We ran MACE-MPA-0 (machine-learned potential) on Al2Ir2FeMnNb2 [P-4m2] (+0.75% biaxial strain in the (001) plane) and found that its volume is 14.4 Å³ per atom. We ran MS2 on Ga2AgMn [P4/mmm] and found that its volume is 14.6 Å³ per atom.